HSE06-D3(BJ) on r2SCAN+rVV10 geometries run on SnS2-supported HfSSe layer (Se-Hf-S bottom to top) in AbC CbA registry, stacking order: bottom → top, anions: uppercase, in-plane lattices: strained to match (remark: not checked against measurements; sensitive to the layer spacing, which this method didn't relax) finished: total energy relative to the AbC AcB stacking = 104.89 meV per unit cell
r2SCAN+rVV10 run on bilayer of PtSSe (S-Pt-Se from the bottom) midway between AbC AcB and AbC BaC stacking, site letters run upward through the stack, cations lowercase and anions uppercase (remark: not checked against measurements) finished: total energy relative to the AbC AcB stacking = 19.34 meV per unit cell, van der Waals gap (distance between facing atomic planes) = 3.087 Å, electrostatic potential of the top vacuum region relative to the bottom one = 1272.3 mV